First-principles data

Task: estimate the PBEsol0 result for Pb6S5Se (space group C2/m, #12).
Answer: calculated min. direct gap 1.194 eV

Q: What does HSE give for MgHg4S4Se (space group R3m) (+1.6% biaxial strain in the (0001) plane)?
A: The cell volume per atom is 26.5 Å³ per atom.

Task: estimate the GGA-PBEsol result for Co2Cu5Ni (space group P2/m, #10).
Answer: enthalpy of formation 0.08 eV atom⁻¹

Task: estimate the HSE result for La6Zn4AlGa (space group I4/mmm).
Answer: calculated energy band gap 0.00 eV

Task: estimate the r²SCAN result for Ge4Si3C (space group P3m1, #156).
Answer: enthalpy of formation 0.33 eV atom⁻¹

Task: estimate the r²SCAN result for Ni3AgAu2In6 (space group R-3) (+3% biaxial strain in the (0001) plane).
Answer: lowest zone-center optical phonon frequency (negative if imaginary) 58.13 cm-1

Task: estimate the PBEsol+D3(BJ) result for KCaP (space group P4/nmm, #129).
Answer: cell volume per atom 28.8 Å³ per atom

Q: What does PET-OMat-S (machine-learned potential) give for Ta3C2 (space group P4/mbm, #127)?
A: The K_0 is 267 GPa.

Task: estimate the r2SCAN+D4 result for ordered Hg0.2Cd0.8Se (space group R3m, #160).
Answer: cell volume per atom 28.7 Å³ per atom

Task: estimate the GGA-PBEsol result for Ba2ScTiO6 (space group Fm-3m) (on the lattice of Ba2ScSnO6).
Answer: electronic DOS in a window of about ±0.2 eV centered on the Fermi energy 0.683 states/eV per atom

Q: What does LDA+U give for CsCaInBr2Cl4 (space group C2, #5)?
A: The calculated energy band gap is 3.33 eV.

Task: estimate the DFT-LDA result for VSn (space group P6/mmm, #191).
Answer: enthalpy of formation -0.09 eV atom⁻¹

Task: estimate the GGA-PBEsol result for SrLiCu2 (space group R-3m).
Answer: K_0 39 GPa

Q: What does HSE give for La2AsTe (space group R-3m, #166) (+1% (11-20) biaxial strain, out-of-plane dimension fixed)?
A: The calculated energy band gap is 0.00 eV.

Q: What does r²SCAN give for CrVO4-type indium orthovanadate?
A: The lowest zone-center optical phonon frequency (negative if imaginary) is 107.7 cm-1, the directionally averaged lattice thermal conductivity κ_L at 300 K is 11.82 W/(m K) and the isotopically pure lattice thermal conductivity κ_pure at 300 K, averaged over x, y and z is 11.84 W/(m K).

Q: What does r2SCAN-L give for Ta3Pd2 (space group I4/mmm, #139) (under biaxial strain of +1% in the (001) plane)?
A: The cell volume per atom is 17.1 Å³ per atom.

Task: estimate the GGA-PBEsol result for MgZnAl4O8 (space group R3m, #160).
Answer: G_VRH 106.7 GPa, E_VRH 271.3 GPa, c11 367.8 GPa, c12 123.8 GPa and c13 105.0 GPa

Q: What does r2SCAN+rVV10 give for Fe2Co (space group P-3m1, #164)?
A: The net spin moment is 2.41 μB per atom.

Task: estimate the GGA-PBEsol result for PdSbAs (space group Pmn21, #31) (under biaxial strain of -0.8% in the (001) plane) (remark: without LO-TO splitting).
Answer: highest optical phonon frequency at Γ 232 cm-1

Q: What does PET-MAD-S 1.6+D3(BJ) (machine-learned potential) give for Li3TaSSe3 (space group R3m, #160) (remark: without LO-TO splitting)?
A: The highest optical phonon frequency at Γ is 453 cm-1.

Q: What does GGA-PBEsol give for Hg2Zn2STe3 (space group Pm, #6)?
A: The enthalpy of formation is -0.26 eV atom⁻¹.

Task: estimate the r2SCANh result for ZnTl2Se4 (space group I-4, #82) (lattice fixed to that of ZnIn2Se4).
Answer: calculated min. direct gap 1.060 eV

Task: estimate the r²SCAN result for Mg6La4CdAg (space group Fmm2, #42).
Answer: cell volume per atom 27.5 Å³ per atom

Q: What does GGA-PBEsol give for Y3PdAl3Si2 (space group P-62m, #189) (remark: without LO-TO splitting)?
A: The highest optical phonon frequency at Γ is 328 cm-1.

Q: What does MACE-MPA-0 (machine-learned potential) give for NbVPd2 (space group P4/mmm) (on the lattice of TaNbPd2)?
A: The lowest zone-center optical phonon frequency (negative if imaginary) is 103.3 cm-1.

Q: What does r²SCAN give for Zr3Ti6CN2 (space group C2/m, #12)?
A: The lattice parameter a is 7.710 angstrom, the unit-cell edge length b is 8.572 angstrom, the unit-cell edge length c is 5.600 angstrom, the ρ is 5.406 g/cm³, the mean nearest-neighbor separation is 2.127 angstrom and the cell angle beta (conventional cell) is 94.11 degrees.

Q: What does GGA-PBEsol give for MgRhNiIn (space group F-43m, #216)?
A: The K_0 is 138 GPa.

Q: What does LDA (VWN) give for NaCaAt3 (space group P63/mmc, #194)?
A: The calculated min. direct gap is 1.467 eV.

Task: estimate the r²SCAN result for In2Ga2AlAs5 (space group I-4m2, #119).
Answer: cell volume per atom 25.0 Å³ per atom

Task: estimate the PBEsol+SOC result for AuIn2 (space group Fm-3m) (-0.75% uniaxial strain along [110]).
Answer: electronic DOS in a window of about ±0.2 eV centered on the Fermi energy 0.351 states/eV per atom and average electron speed at the Fermi level 11.05 10⁵ m/s

Task: estimate the optB86b-vdW result for SrCa5Se6 (space group C2/m).
Answer: cell volume per atom 26.5 Å³ per atom

Task: estimate the GGA-PBEsol result for o-phosphorus(V) oxide.
Answer: total (electronic + ionic) dielectric constant 4.9